Calculated properties

Sc2MgO (R-3m), (10-14) surface by the study of a molecule's splitting in DFT (r2SCAN, on a path from the gas that only a learned potential relaxed) (remark: on (10−14)) => kinetic barrier to dissociative adsorption of H₂ gas with the r2SCAN meta-GGA 0 eV
Cu₂HgSiTe₃S (010) surface (Cm) by r2SCAN meta-GGA (remark: on (010), next to Cu) => kinetic barrier to dissociative adsorption of H₂ gas with the r2SCAN meta-GGA 0.728 eV, r²SCAN transition state energy for dissociative chemisorption of H₂ 0.73 eV
ScInS₃ (010) surface (Cmc2₁) by r2SCAN meta-GGA (remark: on (010), next to In and S) => kinetic barrier to dissociative adsorption of H₂ gas with the r2SCAN meta-GGA 1.766 eV, DFT-r2SCAN energy of side-by-side H₂ dissociation products 0.78 eV, r²SCAN transition state energy for dissociative chemisorption of H₂ 1.77 eV
Sr₂ZnSn₃ (0001) surface (P6₃/mmc) by r2SCAN meta-GGA (remark: on the first side of (0001), next to Sn and Sr) => kinetic barrier to dissociative adsorption of H₂ gas with the r2SCAN meta-GGA 0.156 eV, r²SCAN transition state energy for dissociative chemisorption of H₂ 0.16 eV, DFT-r2SCAN energy of side-by-side H₂ dissociation products -0.22 eV
Ti₄CoN₂ (130) surface (Cmcm) by r2SCAN meta-GGA (remark: on (130), with the saddle 0.35 eV below the gas) => kinetic barrier to dissociative adsorption of H₂ gas with the r2SCAN meta-GGA 0 eV
Zr₈O₂N₃ (100) surface (C2/m) by the study of a molecule's splitting in DFT (r2SCAN, on a path from the gas that only a learned potential relaxed) (remark: on (100)) => kinetic barrier to dissociative adsorption of H₂ gas with the r2SCAN meta-GGA 0 eV
Nb₂NiSi₂ (311̄) surface (C2/m) by r2SCAN meta-GGA (remark: on (31−1), with the saddle 0.57 eV below the gas) => kinetic barrier to dissociative adsorption of H₂ gas with the r2SCAN meta-GGA 0 eV
Zn₂Al₂S₅ (001) surface (P2₁) by r2SCAN meta-GGA (remark: on (001), next to Al and S) => kinetic barrier to dissociative adsorption of H₂ gas with the r2SCAN meta-GGA 0.604 eV, dissociation barrier of adsorbed H₂ (r2SCAN) 0.73 eV, r²SCAN transition state energy for dissociative chemisorption of H₂ 0.60 eV, DFT-r2SCAN energy of side-by-side H₂ dissociation products -0.20 eV